Calculated properties

r2SCAN + SOC gives LaCo5 (space group Cmmm, no. 65) a spin magnetisation of 1.04 T. As measured, LaCo5 (CaCu5 type, P6/mmm) has a saturation magnetisation of 0.909 T.
DFT (r2SCAN) gives CuFeSe4 (space group P2/m, no. 10) an electrons per atom (filled shells, Cu 3d) of 9.6, a band centre from the Fermi level (filled shells, Cu 3d) of -2.65 eV, an electrons per atom (filled shells, Fe 3d) of 6.5, a band centre from the Fermi level (filled shells, Fe 3d) of -3.09 eV, an electrons per atom (filled shells, Se 4p) of 4.4 and a band centre from the Fermi level (filled shells, Se 4p) of -3.94 eV.
DFT (r2SCAN) predicts that ZnIn4Ga (space group I422, no. 97) has a mean Bader charge (Zn) of -0.14 e, a mean Bader charge (In) of 0.10 e and a mean Bader charge (Ga) of -0.28 e.
r2SCAN shifted to the HSE06 gap gives Ca2AgSbO6 (space group P2_1/m, no. 11) a refractive index at 589 nm (at 7° from a) of 1.99, a refractive index at 589 nm (along b) of 3.08 and a refractive index at 589 nm (nearly perpendicular to the ab plane) of 3.84.